Task: estimate the r2SCAN+D3(BJ) result for SnZn$_2$GeS$_6$ (#146).
Answer: effective mass of electrons 0.18 m_0